Computed values

crystal  space group  case  functional  remark  maximum zone-center phonon frequency (no LO-TO splitting) [1/cm]
Be2CuInTe4  I-42m  -  PBEsol  without LO-TO splitting  457
tetragonal Ti3MoRu3Co  #99  -  LDA  doubtful; without LO-TO splitting  356
ZnCl2 (zinc dichloride)  -  freestanding sheet  LDA  without LO-TO splitting  291
AgIn3P2Te2  P-4m2  -  PBEsol  without LO-TO splitting  301
orthorhombic MgTiHgGa  #47  -  PET-OMat-S (machine-learned potential)  without LO-TO splitting  276
monoclinic LaLuCl2Br4  #5  -  SevenNet-l3i5+D3(BJ) (machine-learned potential)  without LO-TO splitting  232
AlGa3Si4O14  P1  -  SevenNet-0 (machine-learned potential)  without LO-TO splitting  1053
Nb2TiMo  P4/mmm  -  PET-OMat-S (machine-learned potential)  without LO-TO splitting  234
Fe3CoNi2  C2/m  -  PBEsol  without LO-TO splitting  310
orthorhombic Zr4Ti2TaBi  #38  -  MACE-MPA-0 (machine-learned potential)  without LO-TO splitting  177
rhombohedral RbLi2SbCl6  #148  -  PBEsol  without LO-TO splitting  310
monoclinic Au3Pd7  #12  -  PET-OMAD-S (machine-learned potential)  without LO-TO splitting  206
Zn2Sn2Se3Te  P4mm  -  PET-OMAD-S (machine-learned potential)  without LO-TO splitting  170
monoclinic C3H3BrN2O3  #11  -  MACE-MPA-0+D3(BJ) (machine-learned potential)  without LO-TO splitting  3070
monoclinic GaN4  #12  -  HSE06  without LO-TO splitting  1386
monoclinic Pd8InSn2  #12  -  r2SCAN  without LO-TO splitting  207
monoclinic NbFe2Au8  #12  -  PET-OMat-S (machine-learned potential)  without LO-TO splitting  182
tetragonal Mn5Fe2Pd7  #123  -  PET-OMat-S (machine-learned potential)  not the ground state; without LO-TO splitting  225
hexagonal W2Ir3Pt3  #187  -  SevenNet-l3i5 (machine-learned potential)  without LO-TO splitting  185
trigonal Ca2PbO3  #164  -  PBEsol  without LO-TO splitting  471
triclinic ZnCu2Al2S6  #1  -  PET-OMat-S (machine-learned potential)  without LO-TO splitting  429
Sc2FeAlC  P4/mmm  -  HSE06  without LO-TO splitting  763
orthorhombic InAsSTe2  #44  -  MACE-MPA-0 (machine-learned potential)  without LO-TO splitting  189
orthorhombic ScHfTi5Nb  #38  -  MACE-MPA-0 (machine-learned potential)  without LO-TO splitting  205